First-principles data

Crystal  Case  Theory  Remark  Result
AlH3(N(CH3)3) adsorbed on Al/Sc-terminated Al3Sc(111) precovered with 2.5 (MeCp) per nm²  2.03 nm² cell  RPBE//rev-vdW-DF2  the same calculation in rev-vdW-DF2 missed its lab check on clean surfaces; the surface itself rearranges; the layer rearranges into a higher form than its reference, and a lower one may exist; it may split as it lands; may include a further rebuilding of the surface  chemisorption or physisorption energy (negative if bound) 0.52 eV
HI adsorbed on Ru/Si-terminated CsCl-type RuSi(110) precovered with 5.1 I per nm²  periodic surface cell of 0.97 square nanometres  rev-vdW-DF2  this method missed its lab check on clean surfaces  chemisorption or physisorption energy (negative if bound) -0.48 eV; change in adsorbate binding energy from the clean surface (positive = weakened, negative = strengthened) 0.09 eV
PH3 adsorbed on GaAs(100)-(2×2), ending in As dimers with one H each  coverage 0.78 per nm², intact  ωB97M-V//r²SCAN+rVV10  not checked against measurements  E_slab+ads − E_slab − E_ads,free -0.37 eV
Si2H6 adsorbed on aminated monoclinic HfO2(001), with 3.8 bridging NH2 and 3.8 bridging OH per nm²  intact molecule, surface coverage 0.95 nm^-2  ωB97M-V//r²SCAN+rVV10  not checked against measurements; the surface is metastable, as it has a lower form  E_slab+ads − E_slab − E_ads,free -0.58 eV
Al(N(CH3)2)2(Me-amd) adsorbed on Al/Cu-terminated θ-CuAl2(101)  Me-amd: N,N'-dimethylacetamidinate  optB88-vdW//rev-vdW-DF2  the same calculation in rev-vdW-DF2 missed its lab check  chemisorption or physisorption energy (negative if bound) -2.37 eV; reaction energy to form it from solid aluminum and gaseous CH4, NH3 and H2 3.93 eV
MoOI surface species on a Mo5Si3(110) slab with silicon termination  -  RPBE//rev-vdW-DF2  the same calculation in rev-vdW-DF2 missed its lab check  chemisorption or physisorption energy (negative if bound) -3.93 eV; reaction energy to form it from solid molybdenum and gaseous HI, H2O and H2 -1.22 eV
CH3CH2CH3 adsorbed on Si/Ti-terminated Ti5Si3(0001)  -  optB88-vdW//rev-vdW-DF2  the same calculation in rev-vdW-DF2 missed its lab check; the program warned about an electronic state  chemisorption or physisorption energy (negative if bound) -0.51 eV; E_f (vs. CH4(g), H2(g)) 0.83 eV
TaCl5 on C-type (bixbyite) In2O3(111) after fluorination to 3.4 bridging F per square nanometre  intact molecule, surface coverage 0.56 nm^-2  HSE06-D3//r²SCAN+rVV10  not checked against measurements; a bond of the surface opens  E_slab+ads − E_slab − E_ads,free -2.41 eV
O3 on Ru(0001) precovered with C7H11 (2,4-dimethylpentadienyl) at 1.3 per nm²  1.59 nm² cell, dmpd: 2,4-dimethylpentadienyl  r²SCAN+rVV10//rev-vdW-DF2  the same calculation in rev-vdW-DF2 missed its lab check on clean surfaces; includes a transfer of charge that depends on the cell, and is probably overstated; an adsorbed state may be short-lived; only a state on top of the layer, and a chemisorbed one may have been missed; it may split as it lands  chemisorption or physisorption energy (negative if bound) -1.02 eV
trimethylindium on clean Ni(100)  intact molecule, surface coverage 1.04 nm^-2  r²SCAN+rVV10  this method missed its lab check; at best metastable, as a reacted form is lower in r2SCAN+rVV10  E_slab+ads − E_slab − E_ads,free -0.77 eV
AlI3 adsorbed on the CH3CH(CH3)O-precovered Al-terminated Al3Ti(110) surface (3.6 CH3CH(CH3)O/nm²)  periodic surface cell of 1.4 square nanometres  RPBE//rev-vdW-DF2  the same calculation in rev-vdW-DF2 missed its lab check on clean surfaces; the layer rearranges into a higher form than its reference, and a lower one may exist; an adsorbed state may be short-lived; it may split as it lands  chemisorption or physisorption energy (negative if bound) 1.82 eV; change in adsorbate binding energy from the clean surface (positive = weakened, negative = strengthened) 3.17 eV
HCl adsorbed on Si-terminated IrSi(011) (axes b < a < c) precovered with 12.7 F per nm²  1.57 nm² cell  r²SCAN+rVV10//rev-vdW-DF2  the same calculation in rev-vdW-DF2 missed its lab check on clean surfaces; the surface itself rearranges; the layer rearranges into a lower form than its reference; the layer has a lower arrangement that the search missed; the search may have missed a lower arrangement of the layer; may include a further rebuilding of the surface; the layer is metastable  chemisorption or physisorption energy (negative if bound) -0.17 eV; change in adsorbate binding energy from the clean surface (positive = weakened, negative = strengthened) 0.22 eV
Al(C2H5)3 adsorbed on Al-terminated Al3Ta(110) precovered with 5.7 Br per nm²  1.4 nm² cell  rev-vdW-DF2  this method missed its lab check on clean surfaces; an adsorbed state may be short-lived  chemisorption or physisorption energy (negative if bound) -1.23 eV
trifluoroacetylacetone (enol) adsorbed on Si(111), with one H on each top Si atom  coverage 0.87 per nm², intact  r²SCAN+rVV10  not checked against measurements; at best metastable, as a reacted form is lower in r2SCAN+rVV10  E_slab+ads − E_slab − E_ads,free -0.36 eV
H2 adsorbed on Rh(111) precovered with 1.9 hfac per nm²  1.57 nm² cell, hfac: hexafluoroacetylacetonate  rev-vdW-DF2  this method missed its lab check on clean surfaces  chemisorption or physisorption energy (negative if bound) -0.44 eV
MoCl4 adsorbed on Mo(110) already carrying 10.7 CO adsorbates per square nanometre  periodic surface cell of 1.12 square nanometres  r²SCAN+rVV10//rev-vdW-DF2  the same calculation in rev-vdW-DF2 missed its lab check on clean surfaces; it may split as it lands; a ligand has nearly left the adsorbed molecule  chemisorption or physisorption energy (negative if bound) -1.03 eV
Ni(CO)4/Si-terminated NiSi2(111) with an Cl precoverage of 7.8 nm⁻²  periodic surface cell of 1.15 square nanometres  rev-vdW-DF2  this method missed its lab check on clean surfaces  chemisorption or physisorption energy (negative if bound) -0.28 eV; change in adsorbate binding energy from the clean surface (positive = weakened, negative = strengthened) 0.09 eV
NO* on Si-terminated HfSi(210) (cell axes b < c < a)  -  RPBE//rev-vdW-DF2  the same calculation in rev-vdW-DF2 missed its lab check  chemisorption or physisorption energy (negative if bound) -2.52 eV; energy of formation from NH3(g), H2O(g) and H2(g) 1.57 eV
F2 on GaN(0001) with the top Ga atoms 75% OH- and 25% H2O-covered  intact molecule, surface coverage 0.95 nm^-2  rev-vdW-DF2//r²SCAN+rVV10  not checked against measurements; the slab has an unscreened polarization field; the surface is metastable, as it has a lower form; at best metastable, as a reacted form is lower in r2SCAN+rVV10  E_slab+ads − E_slab − E_ads,free -0.40 eV
SiH2(NEt2)2 adsorbed on α-cristobalite SiO2(101) with 4.9 F per nm²  intact molecule, surface coverage 0.61 nm^-2  RPBE-D3//r²SCAN+rVV10  not checked against measurements  E_slab+ads − E_slab − E_ads,free -0.54 eV
SiH3(NiPr2) on C-type (bixbyite) Y2O3(111) after fluorination to 3.1 bridging F per square nanometre  intact molecule, surface coverage 0.52 nm^-2  r²SCAN+rVV10  not checked against measurements  E_slab+ads − E_slab − E_ads,free -1.37 eV
NH2 adsorbed at the bare (110) facet of RuO2  intact molecule, surface coverage 0.85 nm^-2  vdW-DF2  the same calculation in r2SCAN+rVV10 missed its lab check  E_slab+ads − E_slab − E_ads,free -2.37 eV
atomic Cl adsorbed on Si-terminated TaSi2(10-12) precovered with 7.9 CH3 per nm²  1.53 nm² cell  r²SCAN+rVV10//rev-vdW-DF2  the same calculation in rev-vdW-DF2 missed its lab check on clean surfaces; the surface itself rearranges; the layer has a lower arrangement that the search missed  chemisorption or physisorption energy (negative if bound) -3.76 eV; change in adsorbate binding energy from the clean surface (positive = weakened, negative = strengthened) -0.04 eV
N* on clean TiC(100)  surface concentration 0.82E14 cm-2  rev-vdW-DF2  the same calculation in r2SCAN+rVV10 missed its lab check; a bond of the surface opens  E_slab+ads − E_slab − E_ads,free -5.42 eV; ΔE_ads relative to ½ N2(g) -0.26 eV